Calculations on a free-standing θ-Al₂O₃(010) slab (C2/m) with 3 cation layers (indices based on a 11.8 × 2.9 × 5.6 Å unit cell, bare surfaces) with r2SCAN on r2SCAN+rVV10 geometries (remark: not checked against measurements) yield an energy of the crystal that it was cut from relative to the bulk α (corundum, R-3c) phase of 54.6 meV per cation.